La6Mn2InGaS14 in P3 | PBEsol (remark: not the ground state) | modulus of rigidity (Hill average) 26.81 GPa | Hill-averaged Young's modulus 69.43 GPa | highest Γ-point phonon frequency of the simulation cell 365.9 cm-1 | maximum local spin moment 4.180 μB | mixing energy relative to La3MnGaS7 and La3MnInS7 in the P63 structure 1.307 meV per atom | Voigt-Reuss-Hill Poisson ratio ν_VRH 0.295
Ca4Zn2Al in R-3m, (0001) face, film 8.4 angstroms in thickness | rMS-RPBEl | average DOS within approximately ±0.2 eV of the Fermi level 0.607 states/eV per atom